Calculated properties

gaseous SnCl(NH2)3⁻, doublet, anion of: triamidochlorotin by ωB97X-D3(BJ) => widest N–Sn–N angle 107 °
gaseous SnMe(NH2)3⁺, doublet, cation of: triamido(methyl)tin by ωB97X-D3(BJ) => widest N–Sn–N angle 110 °